Computed values

Compound & Space group & System & Theory & Distance from Ni to its nearest atom (at the core, charge -1) [Å] & Löwdin charge of Ni (at the core, charge -1) [e] & Hirshfeld moment of Ni (at the core, charge -1) [μB] & Distance of its best site from the core's centre (charge -1) [Å] & Excess Voronoi volume of its best site in the clean core (charge -1) [%] \\
\hline
GaN & P63mc & Ni on Ga's site at the perfect basal screw dislocation, Burgers vector 1/3⟨11-20⟩, line along ⟨11-20⟩, core structure: shuffle set, in the middle of a six-membered ring, one defect per 12.7 Å of line & DFT (r2SCAN) & 2.00 & 1.21 & 1.55 & 1.3 & 2.1 \\